Within BEEF-vdW on rev-vdW-DF2 geometries, an ordered monolayer of the sulfonic acid C10H5F17O3S (R-SO3H → RSO3* + ½ H2, R = 1H,1H,2H,2H-perfluorodecyl) on bare (110) surface of RuAl (remark: this kind of calculation missed its lab check; r2SCAN+rVV10's magnetism here may be an artefact) is found to have a molecular areal density of lowest energy per molecule (candidates 2.28, 2.66 and 3.19) of 3.19 molecules/nm².

Within GGA-PBEsol, a 5-atom Zn cluster on Ag(111) (unreacted with the surface) (remark: the same calculation in r2SCAN+rVV10 missed its lab check) is found to have an energy difference between heaped or upright and flat-lying structures (former minus latter) of 0.16 eV.

The band of the antisymmetric Mo-O stretch of O bonded to Mo (one mode per cell) at the reacting site before the step O-H* + O-MoO2Cl* → (O)2MoO2* + HCl (earlier: MoO2Cl2 binds at O-H and loses Cl as HCl) on OH/H-terminated Si(100)-(2×1) (one of each per dimer, all OH on the same side of the dimer row) (slab model with a cell area of 1.2 nm²) was studied in rev-vdW-DF2, where its vibrational frequency in the harmonic approximation equals 930 cm⁻¹.

Within DLPNO-CCSD(T)/CBS//B3LYP-D4 plus ωB97M-V/SMD solvation, the aqueous oxidation of the Si-H bond of Si(SiH3)F2-H (a cluster model of silicon) by H2O2 with F⁻ (3 further explicit waters, etchant at 1 mol/L, its parts already together, multistep oxidation) (remark: this method missed its lab check) is found to have a ΔG(separated reactants → reactant complex) at 25 °C of 22.7 kJ mol⁻¹, a relative Gibbs energy of TS1 (Si-O bond forming and H transfer, 25 °C, separated reactants taken as zero) of 29.7 kJ mol⁻¹, a ΔG of the adduct intermediate with respect to the separate reactants at 25 °C of 10.2 kJ mol⁻¹, a Gibbs energy of the second transition state relative to the separated reactants (Si-F forms, H-O forms, Si-H breaks, O-O breaks and H transfer, 25 °C) of 55.3 kJ/mol and a relative free energy of the product complex (PC) at 25 °C, with the sum of the isolated reactants set to zero of -481.8 kJ mol⁻¹.